The reaction MoO2Cl2 → MoO2Cl* + Cl* at a full inhibitor layer of butanethiol (bound by BuSH + OH* → C4H9S* + H2O; 5.8 per nm²), less one molecule per cell, on hydroxylated (0001) surface of hexagonal La2O3 with 10.0 OH groups per nm² (10 Pa gas pressure, 1.20 nm² cell) was studied in transition-state theory on optB88-vdW//r2SCAN+rVV10 (remark: not checked against measurements; from a constrained structure, not a true saddle; the slab has a lower form; the surface has many forms, and lower ones may exist; the top may be a constrained point on the way into the layer; the top of the way in, as none of the reaction's own was located; with estimated vibrations), where its log10 of the rate constant of the reaction from the adsorbed state in s⁻¹ (400 °C) equals 10.3.
Within transition-state theory on optB88-vdW//r2SCAN+rVV10, the reaction Mo(cht)(CO)3 → Mo(cht)(CO)2* + CO* (and then CO leaves to the gas; Mo(cht)(CO)3 = tricarbonyl(cycloheptatriene)molybdenum) at a full inhibitor layer of ethanol (bound by EtOH → C2H5O* + ½ H2; 6.7 per nm²) on bare (100) face of TiN (10 Pa gas pressure, 1.78 nm² cell) (remark: not checked against measurements; a higher saddle may lie on the way; from a constrained structure, not a true saddle; with estimated vibrations) is found to have a log10 of the reverse rate constant in s⁻¹ (250 °C) of 6.1 and a log10 of the reaction probability per collision (250 °C) of -24.3.
The reaction [C2H2N3]* + HfCl4 → Cl* + [C2H2N3]HfCl3* at a full inhibitor layer of 1,2,4-triazole (bound by triazole + OH* → C2H2N3* + H2O; 4.2 per nm²) on non-crystalline HfO2 with 6.7 surface OH groups per square nanometer (10 Pa gas pressure, 1.19 nm² cell) was studied in transition-state theory on ωB97M-V//r2SCAN+rVV10 (remark: not checked against measurements; from a constrained structure, not a true saddle; one patch of a glass that a learned potential made; with estimated vibrations), where its Arrhenius activation energy of the reaction from the adsorbed state (250 °C) equals 0.47 eV, its log10 of the rate constant of the reaction from the adsorbed state in s⁻¹ (250 °C) equals 8.6, its log10 of the reverse rate constant in s⁻¹ (250 °C) equals 8.6 and its log10 of the forward rate per site in s⁻¹, ignoring the reverse reaction (250 °C) equals 4.1.
The reaction HfCp(NMe2)3 → Hf(C5H5)(NMe2)2* + NMe2* (HfCp(NMe2)3 = (cyclopentadienyl)tris(dimethylamido)hafnium) at a full inhibitor layer of butyltrihydroxysilane (bound by Si(nBu)(OH)3 → SiC4H11O3* + ½ H2; 5.4 per nm²) on pristine Cu(111) (10 Pa gas pressure, 1.48 nm² cell) was studied in transition-state theory on rev-vdW-DF2//r2SCAN+rVV10 (remark: not checked against measurements; a surface atom is drawn up, over an unknown barrier; from a constrained structure, not a true saddle; its electronic state is in doubt; the final products' energy is unknown; the reference layer relaxed to a lower form; with estimated vibrations), where its log10 of the net rate per site in s⁻¹, ignoring competing reactions (150 °C) equals -41.3, its log10 of the net rate per site in s⁻¹, ignoring competing reactions (250 °C) equals -34.5 and its log10 of the net rate per site in s⁻¹, ignoring competing reactions (350 °C) equals -29.8.
Within transition-state theory on HSE06-D3(BJ)//r2SCAN+rVV10, the reaction Ru(EtCp)* + H2 → RuH(EtCp)* + H* (with that H on an atom that held the fragment) on methylated amorphous SiO2 (a model of SiOCH), with 2.8 Si-CH3 and 1.4 OH per nm², carrying the product of O-H* + Ru(EtCp)(NC4H4) → O-Ru(EtCp)* + pyrrole (10 Pa gas pressure, 1.45 nm² cell) (remark: not checked against measurements; one patch of a glass that a learned potential made; the reference surface relaxed to a lower form; the slab may have a lower form) is found to have a Arrhenius activation energy of the reaction from the adsorbed state (250 °C) of 0.95 eV, a log10 of the rate constant of the reaction from the adsorbed state in s⁻¹ (250 °C) of 3.9, a log10 of the reverse rate constant in s⁻¹ (250 °C) of 12.8 and a log10 of the forward rate per site in s⁻¹, ignoring the reverse reaction (250 °C) of -1.4.
(1-ethyl-1,4-cyclohexadiene)(ethylbenzene)ruthenium adsorbed on amorphous MoO3 with an OH density of 4.1 nm⁻², as a model of native Mo oxide (1.46 nm² surface unit cell) was studied in r2SCAN+rVV10 (remark: one patch of a glass that a learned potential made), where its change in the cell's dipole moment on adsorption (positive if its positive end points outward) equals 1.92 e Å, its zero-point correction to the adsorption energy equals 0.14 eV and its harmonic entropy of adsorption (250 °C, 1 bar) equals -210 J/(mol K).
The reaction [C12H28NSi]* + Hf(NMe2)4 → NMe2* + [C12H28NSi]Hf(NMe2)3* (Hf(NMe2)4 = tetrakis(dimethylamido)hafnium) at a full inhibitor layer of (dimethylamino)dimethyl(octyl)silane (bound by SiMe2(nOct)(NMe2) → SiC12H28N* + ½ H2; 1.9 per nm²) on pristine Ru(0001) (10 Pa gas pressure, 1.57 nm² cell) was studied in transition-state theory on r2SCAN+rVV10 (remark: not checked against measurements; an unconfirmed saddle; with estimated vibrations), where its log10 of the prefactor of the reaction from the adsorbed state in s⁻¹ (250 °C) equals 8.6.
The reaction MoO2(acac)2 → MoO(acac)2* + O* (MoO2(acac)2 = bis(acetylacetonato)dioxomolybdenum) at a full inhibitor layer of acetylacetone (enol) (bound by Hacac → C5H7O2* + ½ H2; 2.7 per nm²) on pristine W(110) (10 Pa gas pressure, 1.48 nm² cell) was studied in transition-state theory on optB88-vdW//r2SCAN+rVV10 (remark: not checked against measurements; from a constrained structure, not a true saddle; other bonds change too; the inhibitors move aside, over an unknown barrier; the product can fall back, so it assumes a further step that takes 1 s; the top may be a constrained point on the way into the layer; with estimated vibrations), where its log10 of the net rate per site in s⁻¹, ignoring competing reactions (150 °C) equals -3.2, its log10 of the net rate per site in s⁻¹, ignoring competing reactions (250 °C) equals -6.0 and its log10 of the net rate per site in s⁻¹, ignoring competing reactions (350 °C) equals -8.2.